First-principles data

1. CoNiAgIr in Pmm2: r²SCAN lattice constant a 2.708 Å, lattice constant b 4.216 Å, lattice constant c 4.798 Å, density 12.66 g/cm³, mean distance to the nearest neighbour 2.549 Å, shortest distance from Ni to its first shell of neighbours 2.475 Å
2. LaScGeO5 in C2/c: r²SCAN lattice constant a 6.872 Å, lattice constant b 9.302 Å, lattice constant c 7.276 Å, density 5.170 g/cm³, mean distance to the nearest neighbour 1.879 Å, β of the conventional cell 111.6 °
3. Sc3GaAl2N6 in P-3m1: r²SCAN lattice constant a 3.062 Å, lattice constant c 14.79 Å, density 4.740 g/cm³, mean distance to the nearest neighbour 2.131 Å
4. Hf2ZrSnSe8 in C2/m: r2SCAN+rVV10 lattice constant a 12.41 Å, lattice constant b 7.581 Å, lattice constant c 9.037 Å, density 6.437 g/cm³, mean distance to the nearest neighbour 2.680 Å, β of the conventional cell 133.3 °
5. YZrIr2Al in I-4m2, -2.4% uniaxial strain along [001]: r²SCAN lattice constant a 4.173 Å, lattice constant c 11.38 Å, density 9.919 g/cm³, mean distance to the nearest neighbour 2.701 Å, shortest distance from Al to its first shell of neighbours 2.616 Å, longest distance from Al to its first shell of neighbours 2.951 Å
6. CuHg2InSe4 in I-4, -0.5% (001) biaxial strain: r²SCAN lattice constant a 5.989 Å, lattice constant c 11.98 Å, density 6.918 g/cm³, mean distance to the nearest neighbour 2.502 Å, shortest distance from Hg to its first shell of neighbours 2.685 Å, longest distance from Hg to its first shell of neighbours 2.686 Å
7. Si4CGe3 in Amm2, at 12 GPa: r²SCAN lattice constant a 3.606 Å, lattice constant b 7.229 Å, lattice constant c 10.23 Å, density 4.263 g/cm³, mean distance to the nearest neighbour 2.101 Å, shortest distance from Si to its first shell of neighbours 1.920 Å
8. In5P2Sb3 in I-4m2: r²SCAN lattice constant a 4.451 Å, lattice constant c 31.49 Å, density 5.331 g/cm³, mean distance to the nearest neighbour 2.693 Å